Calculated properties

With BLYP, we obtain for a nanosheet of gold(I) sulfate a calculated band gap of 1.59 eV. With HSE06@PBE, we obtain for SnCdTe₂ [R3m, rhombohedral] (applied [11̄00]–[112̄0] shear of +3%) (remark: doubtful: the step to a band edge, which was taken from another method's bands, may not hold here) a calculated band gap of 0.28 eV. With DFT (r2SCAN), we obtain for ScCoTeSe [P3m1, trigonal] a calculated band gap of 0.00 eV. Calculations on GeSiO4 [Pc] (+3% biaxial strain in the (001) plane, other dimensions held) with PBE0@PBE yield a calculated band gap of 7.32 eV.